Simulation summary

## tetragonal In2AlP3 (I-4m2), Mg dopant on an In site (Mg_In)
a hydrogen-like model (on r2SCAN's band mass) results
remark: a hydrogen-like estimate
acceptor ionization energy ΔE_A from the valence band edge: 0.05 eV
depth ΔE of the deepest defect level from the closer of E_c and E_v: 0.05 eV